DFT results

PET-OMAD-S (machine-learned potential) run on SnPbSi2S6 [R3, rhombohedral] finished: highest zone-centre vibration of the computed cell = 614.7 cm⁻¹
MACE-MPA-0 (machine-learned potential) run on Ta2NbVO10 [Pm, monoclinic] finished: highest zone-centre vibration of the computed cell = 951.9 cm⁻¹, energy of mixing from Ta3NbO10 and NbV3O10 in the Pm structure = -0.144 meV/atom
PBE run on Al3InN4 [C2/m, monoclinic] finished: highest zone-centre vibration of the computed cell = 697.7 cm⁻¹
GFN1-xTB (tight binding) run on Si3Ge [P-4m2, tetragonal] finished: highest zone-centre vibration of the computed cell = 435.5 cm⁻¹, energy of mixing from Si and Ge in the Fd-3m structure = -72.22 meV/atom
PBEsol+D3 run on Li2CuAgS2 [P-4m2, tetragonal] finished: highest zone-centre vibration of the computed cell = 455.7 cm⁻¹, energy of mixing from LiCuS and LiAgS in the P42/mmc structure = -5.187 meV/atom
LDA run on In4SbAs2P [P-42m] finished: highest zone-centre vibration of the computed cell = 292.3 cm⁻¹, energy of mixing from In4As3P and In4Sb3P in the P-43m structure = 12.62 meV/atom
r²SCAN run on BaCaZrTiO6 [F-43m, cubic] finished: highest zone-centre vibration of the computed cell = 834.7 cm⁻¹
MACE-MPA-0 (machine-learned potential) run on NbAu3 [Fm-3m, cubic] finished: highest zone-centre vibration of the computed cell = 134.7 cm⁻¹
PBE run on Bi3SbS6, sheet finished: highest zone-centre vibration of the computed cell = 300.7 cm⁻¹, energy of mixing from Sb2S3 and Bi2S3 as such sheets = 11.51 meV/atom
PBEsol run on AlN [Fm-3m] finished: highest zone-centre vibration of the computed cell = 711.4 cm⁻¹
GFN1-xTB (tight binding) run on SnSi7 [Cm, monoclinic] finished: highest zone-centre vibration of the computed cell = 454.5 cm⁻¹, energy of mixing from Si and Sn in the P63/mmc structure = 31.75 meV/atom
PET-MAD-S 1.6 (machine-learned potential) run on SnGeF4 [C222_1, orthorhombic] finished: highest zone-centre vibration of the computed cell = 484.6 cm⁻¹, energy of mixing from SnF2 and GeF2 in the P41212 structure = 2.005 meV/atom
r²SCAN+D3(BJ)-ATM+SOC run on Ta2NbN3 [R32, rhombohedral] finished: highest zone-centre vibration of the computed cell = 593.8 cm⁻¹, energy of mixing from TaN and NbN in the P-6m2 structure = -1.207 meV/atom
SevenNet-0 (machine-learned potential) run on Ni3IrGe2Si2 [I4mm, tetragonal] finished: highest zone-centre vibration of the computed cell = 295.7 cm⁻¹
r²SCAN+D3(BJ) run on CsKNa2Se2 [P-4m2] finished: highest zone-centre vibration of the computed cell = 167.9 cm⁻¹
GFN1-xTB (tight binding) run on Si finished: highest zone-centre vibration of the computed cell = 439.8 cm⁻¹
MACE-MPA-0+D3(BJ) (machine-learned potential) run on SnGeSi2O8 [P1, triclinic] finished: highest zone-centre vibration of the computed cell = 1114 cm⁻¹
PBE run on SrCaPb2Ti4O12 [I4/mmm, tetragonal] finished: highest zone-centre vibration of the computed cell = 795.0 cm⁻¹
SevenNet-l3i5 (machine-learned potential) run on Ba2CaHf2ZrO9 [Amm2] finished: highest zone-centre vibration of the computed cell = 774.0 cm⁻¹
SevenNet-0 (machine-learned potential) run on Ta3Nb2CrN6 [P3] finished: highest zone-centre vibration of the computed cell = 624.1 cm⁻¹, energy of mixing from TaNbN2 and TaCrN2 in the P-6 structure = 43.14 meV/atom
PBEsol run on Mg5ZnS6 [P31m] finished: highest zone-centre vibration of the computed cell = 355.6 cm⁻¹, energy of mixing from ZnS and MgS in the P63mc structure = 6.121 meV/atom
SevenNet-l3i5 (machine-learned potential) run on BiSbAsPO8 [Pm, monoclinic] finished: highest zone-centre vibration of the computed cell = 960.9 cm⁻¹
PBE+SOC run on K4I3Cl [Pm-3m, cubic] finished: highest zone-centre vibration of the computed cell = 122.3 cm⁻¹
PBE run on B1 ZnO finished: highest zone-centre vibration of the computed cell = 433.7 cm⁻¹
PBEsol run on KRbCrF6 [F-43m, cubic] finished: highest zone-centre vibration of the computed cell = 607.8 cm⁻¹, largest spin moment on one atom = 1.884 μB, energy of mixing from Rb2CrF6 and K2CrF6 in the Fm-3m structure = 2.930 meV/atom
PET-OMat-S (machine-learned potential) run on Si5C3 [P-43m] finished: highest zone-centre vibration of the computed cell = 682.6 cm⁻¹, energy of mixing from Si and C in the Fd-3m structure = 136.0 meV/atom
PBE run on ZnCdGe2As4 [I-4, tetragonal] finished: highest zone-centre vibration of the computed cell = 249.6 cm⁻¹, energy of mixing from CdGeAs2 and ZnGeAs2 in the I-42d structure = 9.077 meV/atom
PBE run on BaSr3Zr4O12 [Im-3m, cubic] finished: highest zone-centre vibration of the computed cell = 780.1 cm⁻¹
r²SCAN+rVV10 run on rock salt PbSe [Fm-3m, cubic] finished: highest zone-centre vibration of the computed cell = 88.58 cm⁻¹
PBEsol run on TiO2 [P3_121, trigonal] finished: highest zone-centre vibration of the computed cell = 975.2 cm⁻¹
PBEsol run on CuPt-ordered InAlP2 [R3m, rhombohedral] finished: highest zone-centre vibration of the computed cell = 418.1 cm⁻¹
MACE-MPA-0 (machine-learned potential) run on Cs3Sn2PbBr9 [P-3m1, trigonal] finished: highest zone-centre vibration of the computed cell = 175.6 cm⁻¹, energy of mixing from CsPbBr3 and CsSnBr3 in the Pm-3m structure = 2.194 meV/atom